With r²SCAN, we obtain for a sheet of Pt3S2Te2Se2 (+1% biaxial strain in its plane) an electron affinity (EA) of 4.41 eV.